Simulation summary

r2SCAN meta-GGA run on InGaZnO4 in a low-density amorphous state at 5.24 g/cm³, O atom (bonded to 2 In and 1 Zn; to 2 In, 1 Ga and 1 Zn without the defect; 3.37 Å from the defect) at an O vacancy holding one H (charge +1; as H on metal; the missing O was bonded to 2 Ga and 1 Zn; nearest metals Ga at 1.8 Å, Ga at 2.1 Å, Zn at 2.7 Å, In at 3.6 Å and In at 3.9 Å) (remark: such values missed their lab check; a learned potential made the glass) finished: ¹⁷O quadrupolar coupling constant C_Q = 2.86 MHz, quadrupole asymmetry parameter η = 0.83